First-principles data

r2SCAN gives an In atom (neighbours O at 2.11, 2.12, 2.12, 2.20, 2.26 and 2.34 Å; nearest metal In at 3.16 Å; 4.02 Å from the defect) at an O vacancy holding two H (charge +1; as one H on metal and a hydroxyl; the missing O was bonded to 1 In and 2 Ga; nearest metals Ga at 2.0 Å, Ga at 2.2 Å, In at 2.3 Å, Zn at 2.9 Å and Zn at 3.0 Å) in InGaZnO4 with an amorphous structure (remark: a learned potential made the glass; it may ionize in a larger cell; this form is never the stable one in HSE06) an atomic s spin population ρs in the PAW sphere of 0.005 electrons, a p spin population ρp inside the atom's PAW sphere of 0.001 electrons and a l = 2 spin population in the atom's PAW augmentation sphere of 0.000 electrons.